With r²SCAN+rVV10, we obtain for a surface O atom (bonded to Ir, and to C of the adsorbate; 0.8 Å above the adsorbate-free surface's top heavy atom) beside intact adsorbed aniline on Ir(111)-(2×2)-O (θ = 1/4, fcc sites) (0.98 nm⁻² coverage) (remark: a bond of the surface opens) a bonded O–Ir distance of 2.02 angstrom and an O–C bond length to the adsorbate of 1.39 angstrom.